Calculated properties

Formula, Space group, System, Method, Remark, Result, observed
InGaPAs, P3m1, +3% biaxial strain in the (0001) plane, LDA+SOC, -, calculated band gap 0.00 eV, -
tetragonal W6RuPt, "P4/mmm, No. 123", -, BLYP, -, volume 16.4 Å³ per atom, -
lithium calcium aluminum fluoride (LiCAF), -, -, PBE, -, lowest optical phonon at the zone centre (negative if imaginary) 97.87 cm⁻¹; mean electronic relative permittivity 2.034; long-wavelength refractive index (mean over directions) 1.426; birefringence (extraordinary less ordinary index) 0.001, "refractive index 1.39 (trigonal, single crystal, average index)"
LuAgV4O12, P-1, -, PBEsol, -, calculated smallest direct gap 1.495 eV, -
LuGaYN3, Imm2, at 12 GPa, PBE, -, longest distance from Y to its first shell of neighbours 2.375 Å; change in volume -6.093 %, -
Al2InGaO6, P-6m2, -, r2SCAN, -, formation energy -2.23 eV per atom, -
hexagonal Sc6VTe2, "P-62m, No. 189", -, PBEsol, -, formation energy -0.57 eV per atom, -
6H-silicon carbide, -, -, PBE, doubtful: it includes the strain energy of another functional's geometry, formation energy -0.27 eV per atom, "formation enthalpy -65.2 kJ/mol, or -0.338 eV/atom (6H, 298 K)"